Computed values

ωB97M-V//ωB97X-D3(BJ) run on gas-phase ion-pair formation e⁻ + NbCl4(OiPr) → NbCl4⁻ + OiPr⁺ (rearranged) + e⁻ (remark: not checked against measurements) finished: thermochemical threshold at 0 K = 6.13 eV
one-shot HSE06 on r2SCAN+rVV10 orbitals and geometries run on free-standing wurtzite (P6_3mc) ZnO(10-10) slab with 6 cation layers, 2×1 cell, bare, doped with 1 Ca for Zn per 34 Å² cell, dopants in the second cation layer (remark: the same calculation in r2SCAN+rVV10 missed its lab check) finished: Ca segregation energy relative to the film centre, negative when favourable = 0.006 eV per Ca
harmonic transition-state theory on optB88-vdW//rev-vdW-DF2 run on the reaction Ta(CH3)2(NH3)Cl2* → Ta(CH3)2(NH2)Cl2* + H* on N-terminated ε-TaN(10-11) (remark: the same calculation in rev-vdW-DF2 missed its lab check on barriers; a bond is so stretched that an adsorbate may be little more than its pieces; further bonds break past the saddle) finished: common logarithm of the rate constant of the back reaction in s⁻¹ per site, at 300 °C and unit coverages = -4.9
r2SCAN molecular dynamics run on fully H-terminated Si(110) surface dosed with a further 4.8 H atoms per nm², recoil ejection of H from the surface, kick along the outward normal to the H atom, which has 1 H-Si bond to the surface and is outermost, 1.25 nm² cell at 0 K, one trajectory after a recoil of 4.049 eV finished: peak pull-back force F_max(H) = 3.06 eV/Å, upward shift of the hydrogen atom where the force is largest = 0.62 Å, exit angle relative to the surface normal as the hydrogen breaks free = 29 deg, E_kin,∥(H) on clearing the surface = 0.06 eV, slab kinetic energy as the H atom clears the surface = 0.07 eV, maximum atomic displacement in the slab as the H atom clears the surface = 0.22 Å